DFT results

O vacancy with one H inside, in amorphous GaZnO (cation ratio Ga:Zn = 5:1), 24 sampled sites that can trap electrons, Fermi level at the conduction band minimum by HSE06 (relaxed in HSE06) (remark: a learned potential made the glass; not checked against measurements) → site fraction with stable q = +1 67 %, site fraction with stable q = -1 33 %
AlB2-type TaB2 (P6/mmm, no. 191) by r2SCAN + Boltzmann transport with electron-phonon scattering (remark: this method missed its lab check on Hall coefficients for a constant mean free path) → ordinary low-field Hall coefficient RH for B ∥ a at 295 K (negative for electrons) -1.03 ×10⁻¹⁰ m³/C, ordinary part of the weak-field Hall coefficient at 295 K for H//c (RH < 0 if electron-like) -1.04 ×10⁻¹⁰ m³/C, direction-averaged initial slope dρ_H/dB of the ordinary Hall resistivity at 295 K (negative if electron-like) -1.03 ×10⁻¹⁰ m³/C, Hall mobility μH limited by electron-phonon scattering (T = 295 K, from orientationally averaged quantities) 9.0 cm²/Vs
single-silanol-terminated (101) surface of α-cristobalite SiO2 with a hydroxyl density of 4.9 nm⁻², etch step (*O)SiF3 + HBr(g) → *OH + SiBrF3(g) (HBr breaking the last Si-O back bond; once the site has reacted with 2 HF), 1.63 nm² cell by rev-vdW-DF2//r2SCAN+rVV10 (remark: r2SCAN+rVV10 missed its lab check on barriers; a higher saddle may lie on the way; the saddle covers only a later part of the step; the saddle covers only part of the step) → ΔE‡_rev (adsorbed products → TS) 0.90 eV
4H-SiC, B_Si–O_i, 4H polytype, charge 0, spin 1/2, on the hexagonal site of Si, about C1 symmetry, nucleus: B with 1 O at 1.38 Å and 2 C at 1.59 Å, part of the defect, 2.59 Å from the atom with the most spin by r2SCAN on HSE06 geometries (remark: in a test radical the isotropic part was over 25% off the all-electron value) → isotropic ¹¹B hyperfine coupling constant -1.77 MHz, axial part b of the boron-11 hyperfine tensor (where A∥ = a + 2b) 2.26 MHz